Calculated properties

When the Ni-P complex formed by replacing two Cu atoms with one Ni and one P in Cu (space group Fm$\bar{3}$m) (108-site cell, d$_{pair}$ = 3.61 Å, site-to-site distance 3.57 Å, 4 host neighbors in common) is calculated with r2SCAN meta-GGA (remark: this method missed its lab check on indium's pairs in Cu and Ag; may not be converged with the k-mesh), the pair binding energy (positive when binding is favorable) is -0.033 eV.